DFT results

trigonal MgBeZnTe3 (P3m1) by HSE06 → atomic volume 28.2 Å³ per atom
Ni3GeSi2, (001)-oriented slab, approximately 8 Å in thickness, {101}-oriented with respect to the parent tetragonal axes by r²SCAN → E_vac − EF 4.65 eV